Simulation summary

Compound	Symmetry	Theory	Result
ZrAuGe2	P4/mmm, #123	r2SCAN	mean Fermi speed 6.670 10⁵ m/s
BaScZn	P4/mmm	r2SCAN+SOC	average DOS within approximately ±0.2 eV of the Fermi level 1.343 states/eV per atom